[LC-ωPBE-D3(BJ)/SMD//B3LYP-D4] the aqueous cleavage of the Si-C bond of Si(CH2SiH3)2(OH)-CH2SiH3 (a cluster model of SiC or SiCO) by HF2⁻, 3 further explicit waters, etchant at 1 mol/L, associative path (remark: this method missed its lab check; the change with temperature is unreliable): log10 of the Eyring rate constant per bond (s⁻¹) at 80 °C and 1 M etchant = -14.1
[r2SCAN-D4//ωB97X-D3(BJ)] electron-impact ion-pair formation from gas-phase FeBr(CO)₂ producing FeBr(CO)⁻ and CO⁺ (remark: not checked against measurements; a ground state's spin is unsure): thermochemical threshold E_th(0 K) = 13.41 eV
[optB88-vdW//rev-vdW-DF2] decomposition of Mo(PF₃)₂* to Mo(PF₃)* + PF₃* on the Si-terminated (101̄1) facet of hexagonal-phase MoSi₂ (remark: this method puts whole depositions too far uphill): ΔE_rxn (species adsorbed separately) = 0.48 eV
[DFT (r2SCAN)] 4H-SiC in P63mc, Al on Si's site next to B on Si's site, 4H polytype, charge -1, Cs symmetry, local vibrational mode: the highest of 3 (remark: may lie within the host's longitudinal optical band): fractional contribution of the defect's boron atom to the kinetic energy of the mode = 0.39, fraction of the mode's kinetic energy on a C atom 1.60 Å from the defect's B atom = 0.27, fraction of the mode's kinetic energy on a C atom 1.66 Å from the defect's B atom = 0.05, fraction of the mode's kinetic energy on a C atom 1.67 Å from the defect's B atom = 0.05, vibration angle of the defect's B atom with respect to the c-axis = 14 °
[rev-vdW-DF2 with spin-orbit coupling] H-MoSTe/WSe₂ heterobilayer with AbA BaB stacking (top layer S-Mo-Te from the bottom up), stacking listed bottom to top, anions in uppercase, layers strained to a common in-plane lattice constant (remark: not checked against measurements): absolute K-point VBM position (referenced to the vacuum above) = -3.776 eV, contribution of layer 1 from the bottom to the valence band maximum = 99 %, contribution of layer 2 from the bottom to the valence band maximum = 1 %, energy of the conduction band bottom at 0.56 of the Γ-to-K line with the top-side vacuum level set to zero = -3.522 eV, CBM weight on layer 1 from the bottom = 2 %, CBM weight on layer 2 from the bottom = 98 %
[PBEsol Born charges] β-Si3N4(0001) with 6.0 NH2 and 6.0 NH per nm², cell's unreacted N-H bonds (22, held in place) around the step N-H* + SiMe3Cl → N-SiMe2Cl* + CH4, 1.5 nm² cell (remark: not checked against measurements; the product may have lower forms; rough, from few k-points): total IR intensity of their stretching modes after the reaction step (electric field normal to the surface) = 200 km/mol
[DFT-PBEsol] Si(110) surface with all other sites capped by H, band of the antisymmetric Si-H stretch of SiH2 bonded to C and Si (one mode per cell) at the reacting site before the step SiH2CH3* → SiH* + CH4(g) (at two bonded surface atoms (Si-SiH2CH3 and Si-H)), slab model with a cell area of 1.3 nm² (remark: not checked against measurements): IR intensity per cell with the field normal to the surface = 0.0 km/mol
[transition-state theory with Eckart tunneling on r2SCAN-D4//ωB97X-D3(BJ)] gas-phase reaction SiCl(CH3)3 + SiF(OSiH3)3 → SiF(CH3)3 + SiCl(OSiH3)3, second reactant: a molecular model of a fluoride; surface modeled: silica (remark: not checked against measurements): log₁₀ of the rate coefficient in cm³ molecule⁻¹ s⁻¹ at 100 °C in the high-pressure limit = -37.9, log₁₀ of the rate coefficient in cm³ molecule⁻¹ s⁻¹ at 200 °C in the high-pressure limit = -33.3, log₁₀ of the rate coefficient in cm³ molecule⁻¹ s⁻¹ at 300 °C in the high-pressure limit = -30.2, log₁₀ of the rate coefficient in cm³ molecule⁻¹ s⁻¹ at 400 °C in the high-pressure limit = -28.0
[harmonic transition-state theory on RPBE//rev-vdW-DF2] transfer of one chlorine atom from adsorbed Al(N(CH₃)₂)Cl₂ to the Al/Sc-terminated Al₃Sc(111) surface leaving adsorbed Al(N(CH₃)₂)Cl: log10 of the forward rate constant in s⁻¹ at 200 °C = 10.3, log10 of the forward rate constant in s⁻¹ at 300 °C = 10.8, log10 of the forward rate constant in s⁻¹ at 400 °C = 11.2, log10 of the reverse rate constant in s⁻¹ at 300 °C, per site at unit coverages = 8.8, base-10 logarithm of the reactive sticking coefficient at 300 °C = -0.8
[DFT (r2SCAN)] amorphous In-Ga-Zn-O (In:Ga:Zn = 5:1:6), O atom (neighbours In at 2.10 Å (which has 4 O), Zn at 2.14 Å (5 O), In at 2.16 Å (5 O), Zn at 2.24 Å (5 O)), defect-free, melt-quenched sample 2 (remark: not checked against measurements; a learned potential made the glass): O 1s XPS binding energy shift (initial-state approximation) referenced to the mean of all O sites in the defect-free film = 0.28 eV
[LC-ωPBE-D3(BJ)/SMD//B3LYP-D4 with no outer waters] aqueous conversion of [MoO2(C2H5O2)(OH)(H2O)] (distorted octahedral, singlet, ligand bound by 1 alcohol O and 1 alcohol OH, protonated at coordinated alcohol O) to [MoO2(C2H6O2)(OH)2] (trigonal bipyramidal, singlet, ligand bound by 1 alcohol OH, protonated at alcohol O and coordinated alcohol O), balanced by liquid water; ligand, in any protonation state: ethylene glycol (remark: not checked against measurements): standard-state Gibbs free energy change (25 °C) = 12.8 kJ/mol
[r2SCAN-D4//ωB97X-D3(BJ)] formation of the SiH₃CH₂CH₂⁺/SiH₃⁻ ion pair in electron collisions with free (CH₂SiH₃)₂ molecules, parent molecule: 1,4-disilabutane (remark: not checked against measurements): thermochemical threshold E_th(0 K) = 9.09 eV
[r2SCAN+rVV10] freestanding (101)-oriented Hf₀.₅Zr₀.₅O₂ thin film 8 cation layers thick, cut from the ferroelectric orthorhombic Pca2_1 phase, P_s along c, interleaved Hf and Zr atomic layers, H⁺(ads) on the negative surface and NH₂⁻(ads) on the positive, 1 each per 37 Å² cell (remark: not checked against measurements): interlayer separation Δz between cation planes 7 and 8 (plane 1 at the positive polar surface) = 1.630 Å
[r2SCAN+rVV10] wurtzite CoO(0001) with 5.7 bridging OH per nm² (a model of cobalt's native oxide), reaction OH* + EtOH → OEt* + H2O (EtOH = ethanol), 1.40 nm² cell: d(Co–O) of the new bond in the product = 1.86 Å
[r2SCAN on r2SCAN+rVV10 geometries] gaseous trimethyl(methylcyclopentadienyl)platinum (Pt(MeCp)Me3), C atom (bonded to 3 H and Pt; one of 3 alike), molecule in vacuo: ground-state partial charge on C from Bader analysis = -0.02 e, Bader charge of C with the core hole (hole charge included) = -1.03 e, difference between the highest and lowest initial-state C 1s shifts of like atoms = 0.06 eV
[r2SCAN+rVV10] H₂S on W(110) bearing a (2×1) half layer of O at threefold sites, intact molecule, surface coverage 0.88 nm^-2 (remark: not checked against measurements; at best metastable, as a reacted form is lower in r2SCAN+rVV10): E_slab+ads − E_slab − E_ads,free = -0.76 eV
[RPBE//rev-vdW-DF2] surface decomposition of SiBr₃I* to SiBr₂I* + Br* on the Si termination of Mo₃Si(110) (remark: DFT didn't follow the whole path): transition-state energy relative to the gas-phase reactant = 0.35 eV
[HSE06 on r2SCAN geometries] low-density amorphous structure of InGaZnO₄ at 4.75 grams per cubic centimetre, O atom (bonded to 1 In and 2 Ga at 1.81 to 2.39 Å), defect-free, melt-quenched sample 2 (remark: such values missed their lab check; a learned potential made the glass): ¹⁷O C_Q = 5.64 MHz
[r2SCAN-D4//ωB97X-D3(BJ)] gaseous VOCl3, name: trichlorooxovanadium (remark: not checked against measurements): IE_v = 11.45 eV, adiabatic IP = 11.40 eV, vertical first electron affinity = 2.50 eV, AEA = 3.10 eV, vertical photodetachment energy of the anion = 3.46 eV
[ωB97M-V//ωB97X-D3(BJ)] gas-phase dissociative ionization e⁻ + AlMe2(OH2) → AlMe(OH2)⁺ + CH3 + 2 e⁻ (remark: not checked against measurements): thermochemical threshold E_th(0 K) = 8.57 eV
[transition-state theory on optB88-vdW//r2SCAN+rVV10] clean Mo(110), reaction MoCp2H2 → MoH(C5H5)2* + H* (MoCp2H2 = bis(cyclopentadienyl)dihydridomolybdenum) at a full inhibitor layer of acetic acid (bound by AcOH → C2H3O* + O* + ½ H2; 3.9 per nm²), less one molecule per cell,, 1.54 nm² supercell, gas pressure 10 Pa (remark: not checked against measurements; a higher saddle may lie on the way; an unconfirmed saddle; the inhibitors move aside, over an unknown barrier; with estimated vibrations): k_B T² d ln k/dT for the reaction from the adsorbed state at 250 °C = 0.92 eV, decadic logarithm of the rate coefficient in s⁻¹ for reaction out of the adsorbed state at 250 °C = 4.3, base-10 logarithm of the reverse rate coefficient in s⁻¹ at 250 °C = 7.6, lg of the reactive collision probability at the surface at 250 °C = -0.7
[PBEsol at r2SCAN's lattice] HfSiO4 in I41/amd, vacancy of O next to interstitial H, charge +1, Cs symmetry (remark: the H fills the vacancy): bond length r(H–Si) in the defect centre = 1.543 Å
[ωB97M-V//ωB97X-D3(BJ)] electron ionization of gaseous MnH(CO)₃ with neutral loss of MnH(CO)₂ to leave CO⁺ and 2 free electrons (remark: not checked against measurements; a ground state's spin is unsure): thermochemical threshold E_th(0 K) = 14.96 eV
[transition-state theory on HSE06-D3(BJ)//r2SCAN+rVV10 with a CCSD(T) cluster correction] amorphous SiO2 with 4.1 OH per nm², reaction O-H* + O-MoCl4* → (O)2MoCl3* + HCl (later ligand exchange; following O-H* + MoCl5 → O-MoCl4* + HCl; the grafted Mo is bonded to one O and one OH of the surface), 1.45 nm² cell (remark: r2SCAN+rVV10 missed its lab check on barriers; a higher saddle may lie on the way; one patch of a glass that a learned potential made; the products lie above the transition state): common logarithm of the reaction rate constant over the barrier (s⁻¹) at T = 100 °C = 4.5, common logarithm of the reaction rate constant over the barrier (s⁻¹) at T = 200 °C = 6.1, common logarithm of the reaction rate constant over the barrier (s⁻¹) at T = 300 °C = 7.1, common logarithm of the reaction rate constant over the barrier (s⁻¹) at T = 400 °C = 7.8